DFT results

We ran PBEsol on the hexagonal Zr3Mn3Ge2Si (10-10) surface in No. 189 (5.7 Å film) and found that its work function is 3.54 eV.
When the (001) surface of Al in Fm-3m (12.0 Å film) is calculated with rSCAN, the work function is 4.39 eV. As measured, it has a work function of 4.41 eV (fcc, (001) face).
We ran PBEsol on the orthorhombic Pt3Sb2 (110) surface in No. 72 (11.1 Å film) and found that its work function is 4.54 eV.
We ran TM on the (11-20) surface of SrAuAs in P63/mmc (11.1 Å film) and found that its work function is 3.71 eV.
When the orthorhombic ordered Sb2Se1.5Te1.5 (001) surface in No. 71 (10.8 Å film) is calculated with HSE06 (remark: doubtful), the work function is 4.39 eV.
We ran PBEsol on the (100) surface of Ta4Ir in I4/m (10.7 Å film) and found that its work function is 3.92 eV.
When the (100) surface of Pd5Au in Cmmm (7.8 Å film) is calculated with WC, the work function is 5.19 eV.
When the monoclinic FePd2Ni6 (010) surface in No. 12 (3.6 Å film) is calculated with PBEsol, the work function is 5.02 eV.
When the monoclinic CoNi2Sn4 (001) surface in No. 12 (5.0 Å film) is calculated with PBEsol, the work function is 4.27 eV.
We ran r2SCAN on a two-dimensional crystal of monoclinic HfVS2Se2 in No. 6 (2 layers) (remark: doubtful) and found that its work function is 5.99 eV.
When the tetragonal Ba2MoO4 (001) surface in No. 139 (6.7 Å film) is calculated with PBEsol (remark: doubtful: the cell, or its vacuum, may be too small for this result), the work function is 1.14 eV.
When the monoclinic Ni2Cu (001) surface in No. 15 (6.1 Å film) is calculated with r2SCAN, the work function is 4.89 eV.
When the cubic ZrPdNiSn (110) surface in No. 216 (4.5 Å film) is calculated with vdW-DF3-opt2, the work function is 4.36 eV.
When the (010) surface of CuGe2As3 in Imm2 (11.8 Å film) is calculated with HISS+SOC, the work function is 4.86 eV.
When a sheet of Hf2SiAsTe2 in P-4m2 (2 layers) is calculated with MVS, the work function is 4.62 eV.
We ran PBEsol on the trigonal Sr2PtSn6 (0001) surface in No. 164 (12.0 Å film) and found that its work function is 4.38 eV.